Calculated properties

B2 CoAl (Pm-3m), +2.4% shear strain between [110] and [001] by r²SCAN -> mean NN distance 2.417 Å, shortest bond length from Al to its first coordination sphere 2.417 Å, d_max from Al to its first coordination shell 2.473 Å
LiBaP (P4/nmm), on the lattice of LiBaAs by HSE -> mean NN distance 2.918 Å, average distance from the P site to its 4 nearest neighbors 2.754 Å
AgHg2BS4 (I-4), on the lattice of AgHg2BSe4 by r²SCAN -> mean NN distance 2.266 Å, mean distance between the S site and its first-shell neighbors 1.998 Å
GaSeF (P21/m) by r2SCAN+D3(BJ) (remark: doubtful) -> mean NN distance 1.978 Å, a-axis length 5.213 Å, c lattice constant 6.540 Å, conventional-cell β 104.7 deg, mean distance between the F site and its first-shell neighbors 1.758 Å
Bi2Se3 (P21/m), -4.5% biaxial strain in the (100) plane, other dimensions held by r²SCAN -> mean NN distance 2.828 Å, shortest bond length from Bi to its first coordination sphere 2.797 Å, d_max from Bi to its first coordination shell 3.028 Å
BaSr2Bi2 (P-3m1) by HSE (remark: doubtful: two programs disagree under PBEsol) -> mean NN distance 3.424 Å, a-axis length 5.530 Å, c lattice constant 8.430 Å
Au3TaTe4 (P-43m), on the lattice of Ag3TaTe4 by r²SCAN -> mean NN distance 2.724 Å, average distance from the Au site to its 4 nearest neighbors 2.763 Å
Zn2PS4 (I-42m), on the lattice of Cu2PS4 by r²SCAN -> mean NN distance 2.222 Å, average distance from the Zn site to its 4 nearest neighbors 2.319 Å
LaHBr2 (R3m), on the lattice of LaHCl2 by HSE06+D3 -> mean NN distance 2.670 Å, average distance from the Br site to its 6 nearest neighbors 3.014 Å
Ti3Pt (Pm-3n), +4.5% shear strain between [001] and [110] by r²SCAN -> mean NN distance 2.573 Å, shortest bond length from Ti to its first coordination sphere 2.511 Å, d_max from Ti to its first coordination shell 3.127 Å
trigonal Se (P3121), at 2 GPa by r2SCAN+D3(BJ) (remark: doubtful: two programs disagree under rev-vdW-DF2) -> mean NN distance 2.398 Å, shortest bond length from Se to its first coordination sphere 2.398 Å, d_max from Se to its first coordination shell 2.398 Å, relative change in volume ΔV/V_0 -9.592 %
HgInSe (P-6m2), on the lattice of HgAlSe by r²SCAN -> mean NN distance 2.780 Å, average distance from the In site to its 4 nearest neighbors 2.628 Å
LiCa2AgBr6 (R3), on the lattice of LiCa2AgCl6 by r²SCAN -> mean NN distance 2.629 Å, average distance from the Br site to its 4 nearest neighbors 2.732 Å
ε-Au3In, +1.5% biaxial strain in the (001) plane, other dimensions held by r²SCAN -> mean NN distance 2.942 Å, shortest bond length from In to its first coordination sphere 2.946 Å, d_max from In to its first coordination shell 3.056 Å
Y2PtCu (Fm-3m), on the lattice of Y2PtAg by r²SCAN -> mean NN distance 3.067 Å, average distance from the Cu site to its 8 nearest neighbors 3.067 Å
NaH2N (P-421m), -1.5% biaxial strain in the (001) plane, other dimensions held by HSE06+D3 -> mean NN distance 1.372 Å, shortest bond length from N to its first coordination sphere 1.023 Å, d_max from N to its first coordination shell 1.023 Å